DFT results

Within N12, InO$_{4}$Ta (space group No. 12) (remark: doubtful: it includes the strain energy of another functional's geometry) is found to have an enthalpy of formation of -2.32 eV atom⁻¹.

A substitutional Al impurity at the Si site in Si$_{2}$Y$_{3}$ (space group No. 127) (with 6.25% aluminum) was studied in GGA-PBEsol, where its average DOS within approximately ±0.4 eV of the Fermi level equals 0.855 states/eV per atom.

A neutral C interstitial defect in Ga$_{4}$La$_{3}$Y (space group No. 123) (32-atom supercell, elemental reference states) was studied in r²SCAN, where its formation enthalpy equals 0.12 eV.

Within HSE, a substitutional S impurity at the N site in As$_{3}$In$_{5}$N$_{2}$ (space group No. 8) (1-in-6 replacement) is found to have an average DOS within approximately ±0.4 eV of the Fermi level of 0.100 states/eV per atom.

Within MACE-MPA-0 (machine-learned potential), CuNiSr$_{2}$ (11-20) (space group No. 160) (d$_{slab}$ = 4.2 Å) is found to have a surface energy γ of 0.55 J/m2.

Within r²SCAN, a substitutional Cl impurity at the Se site (next to 1 Cd and 3 Mg) in Cd$_{3}$Mg$_{2}$SSe$_{4}$ (space group No. 44) (1-in-12 replacement) is found to have a unit-cell parameter a of 4.263 angstrom, a unit-cell parameter b of 21.36 angstrom, a unit-cell edge length c of 6.037 angstrom, a doped-site bond distance d$_{avg}$, averaged over the 4 nearest neighbours of 2.769 angstrom and a lattice volume change on a per-atom basis of 1.515 %.

A substitutional Nb impurity at the Hf site (site 1 of 3) in Hf$_{3}$Se$_{9}$TeTi$_{2}$ (space group No. 156) (1-in-9 replacement) was studied in PET-OMat-S (machine-learned potential) (remark: doubtful: it includes the strain energy of another functional's geometry), where its ΔE$_{sub}$ equals 1.88 eV.

Within r²SCAN, Zn2In3 (space group P4/mbm) is found to have an average DOS within approximately ±0.2 eV of the Fermi level of 0.388 states/eV per atom.

A neutral Nb interstitial in NbO$_{5}$Ta (space group No. 10) (28-site supercell) was studied in r²SCAN, where its maximum change in position of a host atom equals 0.540 angstrom.

Within rev-vdW-DF2, a substitutional Pt impurity at the Pd site (site 2 of 3) in Pd$_{4}$Zr$_{3}$ (space group No. 148) (1-in-16 replacement) is found to have an average DOS within approximately ±0.4 eV of the Fermi level of 0.788 states/eV per atom.

Within r²SCAN, GeO$_{4}$Sn (space group No. 14) is found to have a hole effective mass (harmonic mean over directions) of 1.441 m_0.

Within r²SCAN, CrMn$_{2}$Ni (space group No. 225) (remark: doubtful; without LO-TO splitting) is found to have an ω$_{max}$(Γ) of 274 cm⁻¹.